[DFT (PBEsol)] hexagonal YPt3Be2 (P6/mmm, no. 191): D_calc = 13.08 g/cc, energy relative to the most stable decomposition products = -50 meV atom⁻¹, electronic DOS g(E_F) = 0.24 per eV per atom
[r2SCAN+rVV10] monoclinic AgGa15O16F16 (P2, no. 3): D_calc = 5.56 g/cc, energy relative to the most stable decomposition products = 51 meV atom⁻¹, cohesion energy = 4.57 eV/atom
[DFT (r2SCAN)] trigonal NaAg2Te2 (P-3m1, no. 164): D_calc = 5.97 g/cc, energy relative to the most stable decomposition products = 47 meV atom⁻¹, electronic DOS g(E_F) = 0.67 per eV per atom
[DFT (r2SCAN)] Ag15Cu8Hg(PO4)8 (P1): D_calc = 6.26 g/cc, energy relative to the most stable decomposition products = 74 meV atom⁻¹, cohesion energy = 4.26 eV/atom, electronic DOS g(E_F) = 0.00 per eV per atom
[r2SCAN+U] triclinic Ca16YCu31O64 (P1, no. 1): D_calc = 5.01 g/cc, energy relative to the most stable decomposition products = 14 meV atom⁻¹
[DFT (r2SCAN)] rhombohedral Ni3InSnSe2 (R-3m, no. 166): D_calc = 7.88 g/cc, energy relative to the most stable decomposition products = 64 meV atom⁻¹, cohesion energy = 3.85 eV/atom, electronic DOS g(E_F) = 0.49 per eV per atom
[DFT (r2SCAN)] Co2ZrGe (Fm-3m): D_calc = 8.52 g/cc, energy relative to the most stable decomposition products = 87 meV atom⁻¹, cohesion energy = 5.16 eV/atom, electronic DOS g(E_F) = 0.18 per eV per atom
[DFT (r2SCAN)] tetragonal BaMg16Zn15Te32 (I-42m, no. 121): D_calc = 4.55 g/cc, energy relative to the most stable decomposition products = 43 meV atom⁻¹, cohesion energy = 2.76 eV/atom
[DFT (r2SCAN)] tetragonal Pt4Ge8P (P4mm, no. 99): D_calc = 9.37 g/cc, cohesion energy = 4.51 eV/atom, electronic DOS g(E_F) = 0.496 per eV per atom
[optB86b-vdW] WMo2Te6 (Cmcm): D_calc = 8.30 g/cc, energy relative to the most stable decomposition products = 7 meV atom⁻¹
[DFT (r2SCAN)] stannite Ag2CdGeSe4 (I-42m, no. 121): D_calc = 5.63 g/cc, energy relative to the most stable decomposition products = 10 meV atom⁻¹, cohesion energy = 2.97 eV/atom
[DFT (r2SCAN)] Mg3Be4Te7 (P3m1): D_calc = 4.78 g/cc, energy relative to the most stable decomposition products = 103 meV atom⁻¹, cohesion energy = 3.20 eV/atom
[r2SCAN+U] rhombohedral Ca4Ni11FeO16 (R-3m, no. 166): D_calc = 5.70 g/cc, energy relative to the most stable decomposition products = 70 meV atom⁻¹
[DFT (r2SCAN)] orthorhombic ordered TiGe0.5Si1.5 (Amm2, no. 38): D_calc = 4.77 g/cc, energy relative to the most stable decomposition products = 38 meV atom⁻¹, cohesion energy = 5.04 eV/atom, electronic DOS g(E_F) = 0.22 per eV per atom
[DFT (r2SCAN)] orthorhombic RuTaO4 (Cmmm, no. 65): D_calc = 8.47 g/cc, energy relative to the most stable decomposition products = 114 meV atom⁻¹, cohesion energy = 6.41 eV/atom, electronic DOS g(E_F) = 0.28 per eV per atom
[DFT (r2SCAN)] tetragonal NaMg2Ta3Re2 (P4/mmm, no. 123): D_calc = 10.44 g/cc, cohesion energy = 5.47 eV/atom, electronic DOS g(E_F) = 0.646 per eV per atom